First-principles data

CsYI3 [P63/mmc] by r2SCAN+rVV10 (remark: the crystal is unstable) => energy to give off solid I 1.83 eV per atom